First-principles data

thermal ALD of rhodium on Rh(111) with [RhCl(CO)2]2 as the precursor, followed by O2 and then CH3OH, doses: 10 Pa for 2 s then 100 Pa for 10 s then 100 Pa for 10 s, with 5 s purges | a mean-field microkinetic model on optB88-vdW//rev-vdW-DF2 (worse than guessing on published processes) (remark: this model missed its lab check; the model has no sink for the precursor's carbon, so any that stays limits growth; no sign that the precursor is stable; near this end, may be a numerical spike; near this end, a gap in growth may be false, as a full layer can jam in the model; near this end, growth may be false, as it's under a layer whose volatility is assumed) | highest temperature of the ALD window, scanned from 50 to 400 °C 250 °C